Calculated properties

Formula	Case	Method	Remark	²H quadrupole coupling C_Q (eQV_zz/h) [MHz]	Electric field gradient asymmetry parameter
amorphous InGaZnO4 with a low mass density of 5.24 g cm⁻³	H atom (of a hydroxyl; nearest O at 0.968 and 2.02 Å; its O has Ga at 1.87 Å (which has 4 O), Zn at 2.01 Å (5 O)) at interstitial H (charge -1; as a hydroxyl; nearest metals Ga at 2.4 Å, Zn at 2.5 Å, Ga at 2.6 Å, Zn at 2.6 Å and Zn at 3.0 Å)	LAK on r2SCAN geometries	such values missed their lab check, which had only other elements; a learned potential made the glass; metals trap two of the electrons, and in HSE06 such forms are almost never as stable as charge +1; includes a lasting rearrangement of the glass	0.280	0.07